First-principles data

Formula & Symmetry & System & Functional & Remark & Result & observed \\
\hline
orthorhombic Ba4Ti3O10 & Cmce & -0.75% [010] uniaxial strain & GGA-PBEsol & - & a 5.648 Å; cell parameter along the b axis 5.609 Å; cell parameter along the c axis 29.22 Å; density 6.121 g/cm^3; nearest-neighbor distance averaged over all atoms 2.138 Å; minimum first-shell distance around Ba 2.726 Å & - \\
ScGeBiS4 & - & sheet & GGA-PBEsol & - & hole effective mass (harmonic mean over directions) 0.446 m0 & - \\
MoWS4 & P-6m2 & - & GFN1-xTB (tight binding) & doubtful: it relaxed to a cell whose proportions differ from the given one's by over 8% & cell volume per atom 17 Å³/atom & - \\
Nb3Mo3AgAl & Pmm2 & -1.2% uniaxial strain along [010] & r²SCAN & - & DOS within ~0.2 eV of EF 1.020 states/eV per atom; strain-induced change in total energy 2.378 meV/atom; uniaxial stress σ (positive in tension) -3.639 GPa & - \\
Li2NbSbO6 & R-3 & - & GLLB-SC & - & calculated smallest valence-to-conduction band gap at the same k-point 5.353 eV & - \\
L12 Fe3Ga & Pm-3m & -2.4% uniaxial strain along [001], other dimensions held & GGA-PBE & - & nearest-neighbor distance averaged over all atoms 2.554 Å; minimum first-shell distance around Ga 2.554 Å; maximum first-shell Ga–neighbour separation r_max 2.585 Å & - \\
LiNiO2 & P4/mmm & -0.75% biaxial strain in the (110) plane & GGA-PBE & - & magnetization M 0.0 μB per atom & - \\
cubic perovskite BaTiO3 & - & - & optB88-vdW & - & calculated smallest valence-to-conduction band gap at the same k-point 1.896 eV & band gap = 3.41 eV (thermal gap from high-temperature equilibrium conductivity (above 600 C), conductivity minimum vs PO2) \\
tetragonal Pd4Se & P-421c & (001) in-plane biaxial strain of +0.5% & PET-OMAD-S (machine-learned potential) & - & strain-induced change in total energy 0.386 meV/atom; average in-plane stress (σxx + σyy)/2 (tensile > 0) 0.806 GPa & - \\
monoclinic CuCo2AlO4 & C2/m & 12 GPa & GGA-PBE & - & a 11.58 Å; cell parameter along the b axis 2.807 Å; cell parameter along the c axis 4.834 Å; density 5.812 g/cm^3; nearest-neighbor distance averaged over all atoms 1.873 Å; minimum first-shell distance around Cu 1.884 Å & - \\
hexagonal CO2 & P6222 & - & GGA-PBEsol & doubtful & hole effective mass (harmonic mean over directions) 1.636 m0 & - \\
Be2TaVGa2 & P-6m2 & - & GGA-PBEsol & - & E_f -0.1 eV/atom & - \\